Simulation summary

Calculations on the Mg_Ga substitutional defect near the Al2O3/GaN(0001) interface (3.5 Å into the GaN from interface 1, the Ga face, (0001), of GaN against Al2O3) with HSE06 (remark: one site in one model; a metastable level; involves a charge at which the stack's own anions bond to each other; this method missed its lab check) yield a transition level above valence band of GaN (+1/0) of 0.58 eV.
Calculations on the H-decorated V_O near the interface between SiO2 and the polar GaN surfaces (1.4 Å into the amorphous SiO2 from interface 2, the N face, (000-1), of GaN against SiO2) with HSE06 (remark: one site in one model; the passivant doesn't stay bonded at the defect; a nearby site is lower; a lower state of another sort isn't counted; includes a wider rearrangement of the stack; this method missed its lab check) yield a transition level above valence band of GaN (+3/+1) of 1.78 eV.
Calculations on Al2SiO5/GaN(0001) interface with a nearby nitrogen vacancy (6.2 Å into the GaN from interface 2, the N face, (000-1), of GaN against Al2SiO5, at a site bonded to 4 Ga) with HSE06 (remark: one site in one model; a metastable level; this method missed its lab check) yield a transition level above valence band of GaN (+3/+2) of 0.49 eV, a transition level below conduction band of GaN (+3/+2) of 2.72 eV, a transition level above valence band of amorphous Al2SiO5 (+3/+2) of 1.44 eV, a transition level below conduction band of amorphous Al2SiO5 (+3/+2) of 4.27 eV, a transition level above valence band of GaN (+2/+1) of 0.35 eV and a transition level below conduction band of GaN (+2/+1) of 2.86 eV.
With HISS, we obtain for HfO2/GaN(0001) interface with a nearby nitrogen vacancy (6.2 Å into the GaN from interface 2, the N face, (000-1), of GaN against HfO2, at a site bonded to 4 Ga) (remark: one site in one model; a metastable level in HSE06; the same calculation in HSE06 missed its lab check) a transition level above valence band of GaN (+3/+2) of 1.10 eV and a transition level above valence band of GaN (+2/+1) of 0.94 eV.